Computed values

Q: What does DFT (r2SCAN) give for the (0001) LiMgHf₂HgB₇ surface (space group #164)?
A: The surface energy σ is 0.40 J/m².

Q: What does TASK give for Ca2YAgAsBr5 (space group P-3m1)?
A: The excess of the minimum direct energy gap over Eg (DFT, TASK functional) is 0.28 eV.

Task: estimate the DFT (r2SCAN) result for the (101) Cd₂AuAlS₄ surface (space group #121).
Answer: surface energy σ 0.32 J/m²

Task: estimate the DFT (r2SCAN) result for the (001) Y₂Pb₃O₂ surface (space group #139) (remark: on the Y side of (001), next to Y).
Answer: r2SCAN activation energy for H₂ dissociation from the gas phase 0.26 eV, H₂ dissociation TS energy (r2SCAN) 0.26 eV and adsorption energy ΔE_ads of H₂ dissociated into neighboring fragments, calculated with r2SCAN -1.37 eV